Simulation summary

rhombohedral Cu1 F4 P1 in R-3m, #166 / HSE03 / calculated band-gap energy 1.4 eV
germanium monoxide, freestanding sheet / HSE / calculated band-gap energy 3.3 eV
rhombohedral In1 Sb1 Se2 Te1 in R3m, #160 / PBE0 (remark: doubtful: the step to a band edge, which was taken from another method's bands, may not hold here) / calculated band-gap energy 0.8 eV
RuPdNi2Si4 in Pm / GGA-PBEsol / calculated band-gap energy 0.0 eV
PtNiGe2 in Pmc21 / DFT-LDA / calculated band-gap energy 0.0 eV
HgCdSeTe in P4/mmm / GGA-PBEsol / calculated band-gap energy 0.0 eV
hexagonal BaVSe3, ferromagnetic / GGA-PBE / calculated band-gap energy 0.0 eV
orthorhombic As3 B1 Ga2 in Imm2, #44 / GW (G0W0 from PBE) / calculated band-gap energy 1.0 eV
GaAlPSb in R3m, +1.5% biaxial strain in the (10-10) plane / GGA-PBE / calculated band-gap energy 0.1 eV
2H-tungsten disulfide in P6_3/mmc, #194 / HSE06@PBE / calculated band-gap energy 1.5 eV [expt.: band gap = 1.35 eV (2H, bulk)]
tetragonal ordered Zr0.5Hf0.5O2 in P-4m2, #115, biaxially strained by +2% in the (001) plane, cell otherwise fixed / AM05 / calculated band-gap energy 3.9 eV
hexagonal Nb1 S4 W1 in P-6m2, #187, under uniaxial strain of -1% in the [11-20] direction / PBE+D3(BJ) / calculated band-gap energy 0.0 eV